First-principles data

Within harmonic transition-state theory on r²SCAN+rVV10//rev-vdW-DF2, (CH₃)₃CNH₂* → (CH₃)₃CNH* + H* on acac-precovered Mo(110) (2.3 acac/nm²) (1.75 nm² cell, acac: acetylacetonate) (remark: the same calculation in rev-vdW-DF2 missed its lab check on clean surfaces' barriers; the layer has a lower arrangement that the search missed; the barrier may be too high, as the path starts above the reactants' lowest state; any barrier to entering the layer is left out; may be too fast, as any rise to the separated fragments isn't counted) is found to have a log10 of the reactive uptake coefficient at 300 °C, excluding site blocking by the layer of -4.1. Within harmonic transition-state theory on r²SCAN+rVV10//rev-vdW-DF2, the surface reaction CH₃CH(CH₃)OH* → CH₃C(CH₃)OH* + H* over Ru(0001) at a chd coverage of 1.9 per nm² (1.59 nm² cell, chd: 1,3-cyclohexadiene) (remark: the same calculation in rev-vdW-DF2 missed its lab check on clean surfaces' barriers; any barrier to entering the layer is left out; may be too fast, as any rise to the separated fragments isn't counted) is found to have a log10 of the reactive uptake coefficient at 300 °C, excluding site blocking by the layer of -3.1.